Formula; Space group; Case; Theory; Remark; Result
Ru2Al3; I4/mmm; Ga migration by the vacancy mechanism, on Ru's site, paired with a vacancy of Ru; r2SCAN; -; "Bader charge on Ga at the saddle point -0.83 e; m_Ga at the TS 0 μ_B; relaxation volume at the saddle point 7.6 Å^3; closest Ga-Al contact in the saddle-point configuration 2.61 Å; closest Ga-Ru contact in the saddle-point configuration 2.78 Å"
pristine (010) facet of β-phase Ga2O3; -; "surface Ga atom (bonded to 3 O, and to Cl of the adsorbate; 0.1 Å above the adsorbate-free surface's top heavy atom; Ga-O 1.77 to 1.91 Å, Ga-adsorbate Cl 2.30 Å; one of 2 alike) beside reacted ZrCl4 (split into Cl3Zr (on Ga and O) and Cl (on Ga)), coverage 0.73 × 10¹⁴ cm⁻²"; r²SCAN on r²SCAN+rVV10 geometries; "the surface is metastable, as it has a lower form; other products may be lower"; "net Bader charge of the gallium atom in the ground state 1.84 e; Bader charge of Ga with the core hole (hole charge included) 2.19 e"
Ni2Si; Pnma, no. 62; Ga at the Si position (Ga_Si); r2SCAN; -; "Bader charge on Ga 0.40 e; μ(Ga) 0 μ_B; V_rel 2.2 Å^3; d_min(Ga-Ni) 2.35 Å"
Nb4N3; I4/mmm, no. 139; Ga hopping between interstitial positions; r2SCAN; -; "Bader charge of Ga in the lowest-energy configuration -0.85 e; m_Ga, lowest-energy state 0 μ_B; ΔV_rel (ground state) 14.0 Å^3; shortest Ga-Nb distance in the lowest-energy state 2.37 Å"